Simulation summary

Compound  Symmetry  Case  Method  Remark  Result
Y$_2$PTe (11-20) surface  P6$_3$/mmc  6.1 Å film  r2SCAN+SOC  -  density of states within about 0.2 eV of the Fermi level 0.573 states/eV per atom
ThCd$_2$  P6/mmm  -  r2SCAN+SOC  doubtful  density of states within about 0.2 eV of the Fermi level 0.854 states/eV per atom; mean Fermi velocity 4.009 10⁵ m/s
TiIn$_2$ (100) surface  Cmmm  6.3 Å film  r2SCAN+SOC  -  density of states within about 0.2 eV of the Fermi level 0.799 states/eV per atom
Ti2NbGe2  P4/mbm  -  HSEsol  -  density of states within about 0.2 eV of the Fermi level 0.351 states/eV per atom
CaAuAgIn (110) surface  F-43m  9.8 Å film  DFT-PBEsol  doubtful  density of states within about 0.2 eV of the Fermi level 0.508 states/eV per atom
Ti$_2$NbGe$_6$ (001) surface  C222  6.7 Å film  HSEsol  -  density of states within about 0.2 eV of the Fermi level 0.650 states/eV per atom
Nb$_4$Au (001) surface  C2/m  21.7 Å film  r2SCAN+rVV10  -  density of states within about 0.2 eV of the Fermi level 0.868 states/eV per atom
Y$_2$Rh$_2$In (010) surface  Immm  11.6 Å film  DFT-PBEsol  -  density of states within about 0.2 eV of the Fermi level 0.700 states/eV per atom
Ti$_5$MnRh$_4$ (110) surface  P4/mmm  8.4 Å film  hybrid DFT (HSE06)  -  density of states within about 0.2 eV of the Fermi level 0.467 states/eV per atom
NbRuRhAl (110) surface  P4mm  4.2 Å film  DFT-PBEsol  -  density of states within about 0.2 eV of the Fermi level 0.701 states/eV per atom
La$_6$RhCo$_2$ (10-10) surface  P-31m  12.1 Å film  rMS-RPBEl  -  density of states within about 0.2 eV of the Fermi level 1.083 states/eV per atom
ScGaAl  -  (001) film, about 8 Å thick (on the ordered crystal's own axes), with In for the outermost Ga  DFT (LDA)  -  density of states within about 0.2 eV of the Fermi level 0.639 states/eV per atom